Computed values

* CuInHfS4 in No. 74, point defect Co_{Hf}, optimal growth conditions for forming the defect: r2SCAN with HSE06 band edges midgap formation energy 0.95 eV
* NaAg2IrBr8 in No. 2: r2SCAN+rVV10 volume per atom 26.7 A^3/atom
* Rh3In2S2 in No. 166: r²SCAN shortest Rh–S bond length 2.29 Å, shortest Rh–In bond length 2.79 Å
* Sr6Al7O16F in No. 122, point defect F_{i}: r2SCAN with HSE06 band edges (remark: further charges may be stable) (0/-1) level relative to the valence band maximum 1.73 eV, (0/-1) level's depth below the conduction band minimum 3.53 eV